First-principles data

Compound & Symmetry & Method & Mean atomic volume [Å3/atom] \\
\hline
triclinic Ni₂CuGe₄O₁₂ & P-1, triclinic & r²SCAN+U & 11.3 \\
Y5Ni2Sb & I4/mcm & r²SCAN & 24.4 \\